| Formula | Case | Method | Charge on the Mo atom from Hirshfeld population analysis (HPA) [e] | Algebraically smallest Hirshfeld charge of an individual carbon monoxide ligand [e] | Most positive Hirshfeld fragment charge of any coordinated CO [e] | Hirshfeld fragment charge, THF [e] |
|---|---|---|---|---|---|---|
| gaseous Mo(CO)5(thf) | name: pentacarbonyl(tetrahydrofuran)molybdenum | ωB97X-D3(BJ) | 0.20 | -0.15 | -0.06 | 0.21 |